Calculated properties

MACE-MPA-0 (machine-learned potential) predicts that a neutral silicon vacancy (site 1 of 3) in ordered Sn0.2Si0.3Ge0.5 [Cm, #8] (30-atom cell, from the pure elements) has a ΔE_f of 0.14 eV.
PBE+D3(BJ) predicts that a neutral selenium vacancy (next to 3 Ta) in TaMoSe4 [P-6m2, #187] (24-atom cell) has an avg. 1NN radial relaxation around the defect (+ outward, − inward) of -0.106 Å and a maximum displacement of a host atom from its unrelaxed position of 0.136 Å.
PBE gives the (010) facet of MnP-type CoAs (5.2 Å film) a work function φ of 4.80 eV.
RPBE predicts that the (100) facet of Sn2GeSiO8 [Cmm2, #35] (9.6 Å film) has an IP of 6.81 eV.
PBEsol predicts that a neutral interstitial oxygen atom in PbSiGe2 [P-4m2, #115] (32-atom cell) has an average DOS within approximately ±0.4 eV of the Fermi level of 0.116 states/eV per atom.
PBE+D3(BJ) gives a neutral arsenic vacancy (site 1 of 2) in GaAl5N4As2 [P3m1, #156] (36-atom cell) (remark: doubtful: the average over energy may be far from the value at the Fermi level itself, and can even change the other way) an average DOS within approximately ±0.4 eV of the Fermi level of 0.118 states/eV per atom.
HSE06@PBE gives the (001) surface of Al4GeO8 [C2/m] (22.7 Å film) a computed band gap E_g of 3.99 eV.
PET-OMat-S (machine-learned potential) gives ThGeSe [I4/mmm] a polycrystalline shear modulus in the Voigt-Reuss-Hill approximation of 56.01 GPa, a Hill Young's modulus E_H of 138.4 GPa, an elastic stiffness c11 of 162.3 GPa, an elastic stiffness c12 of 50.34 GPa, an elastic stiffness c13 of 53.12 GPa and an elastic stiffness c33 of 147.9 GPa.